First-principles data

compound & case & theory & remark & E$_{ads}$ before reaction (negative = bound) [eV] & energy change of reaction, separated reactants to products after desorption [eV] & energy of the adsorbed products relative to the separated reactants, before desorption [eV] & desorption energy of the gaseous reaction product [eV] \\
\hline
F-covered α-cristobalite SiO$_2$(101), 4.9 F per nm² & ligand transfer F* + SiHCl(CH3)2 → H* + SiFCl(CH3)2, which hands H to a top Si atom (originally bonded to 3 O and 1 F), 1.63 nm² surface cell & HSE06-D3(BJ)//r2SCAN+rVV10 & not checked against measurements & -0.46 & -0.01 & -0.47 & 0.46 \\